Formula & Symmetry & Case & Method & Remark & Result \\
\hline
wurtzite AlN & P63mc & As on Al's site, net spin 1 μB at charge -3 and 0 μB at charge -4 & hybrid DFT (HSE06) & one charge is never the lowest (negative U); an unsure charge correction & mass-weighted displacement ΔQ between charge states -3 and -4 1.76 amu^½ Å; max. atomic displacement, -3/-4 0.23 Å \\
zinc-blende GaAs & No. 216 & vacancy–carbon complex (V_As–C_As), net spin 1 μB at charge -1 and 0 μB at charge -2 & HISS & one charge is never the lowest (negative U); the pair isn't bound at some charges & mass-weighted displacement ΔQ between charge states -1 and -2 9.97 amu^½ Å; max. atomic displacement, -1/-2 0.72 Å \\
β-Ga2O3 & C2/m & Mo on Ga's site, on the Ga site with 6 O neighbours at a mean 2.00 Å, net spin 1 μB at charge +2 and 2 μB at charge +1 & HISS & - & mass-weighted displacement ΔQ between charge states +2 and +1 1.91 amu^½ Å; max. atomic displacement, +2/+1 0.14 Å \\
θ-Al2O3 & No. 12 & hafnium on the aluminum site, on the Al site with 6 O neighbours at a mean 1.93 Å, net spin 0 μB at charge +1 and 1 μB at charge 0 & hybrid DFT (HSE06) & - & mass-weighted displacement ΔQ between charge states +1 and 0 2.89 amu^½ Å; max. atomic displacement, +1/0 0.17 Å \\
beta-Si3N4 & - & carbon–aluminum complex (C_Si–Al_Si), net spin 2 μB at charge +1 and 1 μB at charge 0 & DD-r2SCAN & the same atoms are lower as another defect & mass-weighted displacement ΔQ between charge states +1 and 0 1.59 amu^½ Å; max. atomic displacement, +1/0 0.31 Å \\
m-ZrO2 & - & selenium on the oxygen site, on the O site with 3 Zr neighbours at a mean 2.09 Å, net spin 0 μB at charge +8 and 1 μB at charge +7 & HISS & it has rearranged away from the named sites; one charge is never the lowest (negative U); an unsure charge correction & mass-weighted displacement ΔQ between charge states +8 and +7 5.06 amu^½ Å; max. atomic displacement, +8/+7 0.63 Å \\
S_O near the interface of monolayer MoS2 capped with amorphous HfO2 & - & 5.5 Å into the amorphous HfO2 from interface 2, at a site bonded to 3 Hf & HSE06+D3(BJ) & one site in one model; one charge is only metastable; not converged with the cell's size; its depth differs with its charge; this method missed its lab check; includes rebonding & mass-weighted displacement ΔQ between charge states +2 and +1 25.6 amu^½ Å \\
rutile TiO2 & P42/mnm & Pt on Ti's site, net spin 0 μB at charge 0 and 1 μB at charge -1 & DFT (r2SCAN) & depends on the cell's size & mass-weighted displacement ΔQ between charge states 0 and -1 1.17 amu^½ Å; max. atomic displacement, 0/-1 0.05 Å \\
cubic Y2O3 & Ia-3 & Hf on Y's site, on the Y site with 6 O neighbours at a mean 2.28 Å, net spin 1 μB at charge 0 and 0 μB at charge -1, in a metastable form at charge -1 & HISS & - & mass-weighted displacement ΔQ between charge states 0 and -1 2.16 amu^½ Å; max. atomic displacement, 0/-1 0.11 Å \\
wurtzite BeO & - & vacancy on the oxygen sublattice, net spin 1 μB at charge +1 and 0 μB at charge 0 & HISS & - & mass-weighted displacement ΔQ between charge states +1 and 0 1.46 amu^½ Å; max. atomic displacement, +1/0 0.28 Å \\
Cu_In near the a-HfO2/a-In3GaZn2O8 interface & - & 0.6 Å into the amorphous In3GaZn2O8 from interface 2, at a site bonded to 6 O & hybrid DFT (HSE06) & one site in one model; includes a wider rearrangement of the stack; involves a charge at which the stack's own anions bond to each other; not converged with the cell's size; includes rebonding & mass-weighted displacement ΔQ between charge states +1 and 0 23.4 amu^½ Å \\
hexagonal GaN & - & nitrogen–germanium complex (N_i–Ge_Ga), net spin 1 μB at charge +1 and 0 μB at charge 0 & hybrid DFT (HSE06) & - & mass-weighted displacement ΔQ between charge states +1 and 0 2.19 amu^½ Å; max. atomic displacement, +1/0 0.21 Å \\
InGaZnO4 & No. 10 & vacancy–silicon complex (V_Ga–Si_Ga), with its cations ordered, net spin 1 μB at charge +1 and 0 μB at charge 0 & hybrid DFT (HSE06) & one charge is never the lowest (negative U) & mass-weighted displacement ΔQ between charge states +1 and 0 4.07 amu^½ Å; max. atomic displacement, +1/0 0.33 Å \\
diamond cubic Si & No. 227 & platinum–indium complex (Pt_Si–In_Si), net spin 0 μB at charge +1 and 1 μB at charge 0 & HISS & - & mass-weighted displacement ΔQ between charge states +1 and 0 3.30 amu^½ Å; max. atomic displacement, +1/0 0.17 Å \\
baddeleyite-type HfO2 & - & vacancy–nitrogen complex (V_O–N_O), on the O site with 3 Hf neighbours at a mean 2.08 Å and the O site with 3 Hf neighbours at a mean 2.08 Å, net spin 0 μB at charge +3 and 1 μB at charge +2, in a metastable form at charge +2 & hybrid DFT (HSE06) & one charge is never the lowest (negative U) & mass-weighted displacement ΔQ between charge states +3 and +2 3.62 amu^½ Å; max. atomic displacement, +3/+2 0.22 Å \\
hexagonal La2O3 & No. 164 & vanadium on the lanthanum site, net spin 0 μB at charge +2 and 1 μB at charge +1 & DFT (r2SCAN) & - & mass-weighted displacement ΔQ between charge states +2 and +1 2.90 amu^½ Å; max. atomic displacement, +2/+1 0.18 Å \\
O vacancy near the interface of HfO2/SiO2 on Si(001) (model 2) & - & 1.6 Å into the amorphous SiO2 from interface 3, the second interface of SiO2 with HfO2, at a site bonded to 1 Hf + 2 Si & hybrid DFT (HSE06) & one site in one model; one charge is only metastable; the defect moves or rebonds away from this site; not converged with the cell's size; this method missed its lab check; includes rebonding & mass-weighted displacement ΔQ between charge states +2 and 0 22.2 amu^½ Å \\
4H-SiC & - & nitrogen–nitrogen complex (N_i–N_C), on the hexagonal site of C, net spin 1 μB at charge +1 and 0 μB at charge 0, in a metastable form at charge +1 & HISS & - & mass-weighted displacement ΔQ between charge states +1 and 0 0.90 amu^½ Å; max. atomic displacement, +1/0 0.09 Å \\
HfZrO4 & No. 7 & nitrogen interstitial defect, net spin 1 μB at charge +2 and 0 μB at charge +1, in a metastable form at charge +1 & DD-r2SCAN & - & mass-weighted displacement ΔQ between charge states +2 and +1 2.68 amu^½ Å; max. atomic displacement, +2/+1 0.26 Å \\
diamond-cubic Ge & - & oxygen–vacancy complex (O_i–V_Ge), net spin 0 μB at charge 0 and 1 μB at charge -1 & DFT (r2SCAN) & depends on the cell's size & mass-weighted displacement ΔQ between charge states 0 and -1 2.12 amu^½ Å; max. atomic displacement, 0/-1 0.09 Å \\
HfSiO4 & No. 141 & vanadium on the hafnium site, net spin 0 μB at charge +1 and 1 μB at charge 0 & HISS & - & mass-weighted displacement ΔQ between charge states +1 and 0 1.73 amu^½ Å; max. atomic displacement, +1/0 0.11 Å \\
diamond (C) & - & nitrogen interstitial defect, net spin 1 μB at charge 0 and 0 μB at charge -1 & HISS & - & mass-weighted displacement ΔQ between charge states 0 and -1 0.24 amu^½ Å; max. atomic displacement, 0/-1 0.02 Å \\
O_i close to the Si(001)–Al2O3 boundary & - & 0.6 Å into the Si from interface 2, the lower (001) face of Si against Al2O3, bonded to 2 Si at charge 0, bonded to 2 Al at charge -2 & hybrid DFT (HSE06) & one site in one model; one charge is only metastable; not converged with the cell's size; its depth differs with its charge; this method missed its lab check; includes rebonding & mass-weighted displacement ΔQ between charge states 0 and -1 9.8 amu^½ Å \\
an O vacancy near the interface of Hf0.5Zr0.5O2/SiO2 on Si(001) & - & 1.1 Å into the amorphous Hf0.5Zr0.5O2 from interface 2, the first interface of SiO2 with Hf0.5Zr0.5O2, at a site bonded to 1 Hf + 2 Zr & hybrid DFT (HSE06) & one site in one model; not converged with the cell's size; a lower structure may be missing; this method missed its lab check; includes rebonding & mass-weighted displacement ΔQ between charge states +2 and 0 14.1 amu^½ Å \\
interstitial H near the interface of HfO2 on Si(001) & - & 0.1 Å into the amorphous HfO2 from interface 2, the lower (001) face of Si against HfO2, bonded to 2 Si at charge +1, bonded to 1 Si at charge -1 & hybrid DFT (HSE06) & one site in one model; a metastable level; its rebonding leaves an atom further out short of a bond; this method missed its lab check; includes rebonding & mass-weighted displacement ΔQ between charge states 0 and -1 7.4 amu^½ Å \\
cubic In2O3 & - & selenium on the oxygen site, net spin 0 μB at charge +4 and 1 μB at charge +3 & DD-r2SCAN & it has rearranged away from the named sites; one charge is never the lowest (negative U) & mass-weighted displacement ΔQ between charge states +4 and +3 5.26 amu^½ Å; max. atomic displacement, +4/+3 0.39 Å \\
In on Al's site near the interface of Al2O3 on As-terminated In0.5Ga0.5As(001) & - & 5.1 Å into the amorphous Al2O3 from interface 1, the upper As-terminated (001) face of In0.5Ga0.5As against Al2O3, at a site bonded to 5 O & hybrid DFT (HSE06) & one site in one model; a metastable level; includes a wider rearrangement of the stack; not converged with the cell's size; this method missed its lab check; includes rebonding & mass-weighted displacement ΔQ between charge states -1 and -2 8.8 amu^½ Å \\
a Si vacancy near the interface of pseudomorphic Si0.5Ge0.5 on Si(001) & - & 2.0 Å into the Si from interface 1, at a site bonded to 4 Si & hybrid DFT (HSE06) & one site in one model; one charge is only metastable; a nearby site is lower; a lower state of another sort isn't counted; this method missed its lab check & mass-weighted displacement ΔQ between charge states +2 and 0 7.3 amu^½ Å \\
ZnTe & F-43m & vacancy of Zn, net spin 1 μB at charge -1 and 0 μB at charge -2 & DD-r2SCAN & - & mass-weighted displacement ΔQ between charge states -1 and -2 3.03 amu^½ Å; max. atomic displacement, -1/-2 0.13 Å \\
rock-salt MgO & - & native oxygen interstitial, net spin 1 μB at charge +1 and 0 μB at charge 0 & hybrid DFT (HSE06) & - & mass-weighted displacement ΔQ between charge states +1 and 0 1.53 amu^½ Å; max. atomic displacement, +1/0 0.18 Å \\
interstitial H near the interface of amorphous Al2O3 on ZnO(11-20) & - & 5.5 Å into the ZnO from interface 1, bonded to 1 O at charge +1, bonded to 3 Zn at charge -1 & hybrid DFT (HSE06) & one site in one model; one charge is only metastable; this method missed its lab check; includes rebonding & mass-weighted displacement ΔQ between charge states +1 and -1 7.4 amu^½ Å \\
N on O's site near the interface of amorphous Al2O3 on amorphous InGa3Zn2O8 & - & 2.5 Å into the amorphous InGa3Zn2O8 from interface 1, at a site bonded to 2 Ga + 2 Zn & hybrid DFT (HSE06) & one site in one model; a metastable level; the glass itself may hold the carrier; includes a wider rearrangement of the stack; this method missed its lab check; includes rebonding & mass-weighted displacement ΔQ between charge states +1 and 0 16.3 amu^½ Å \\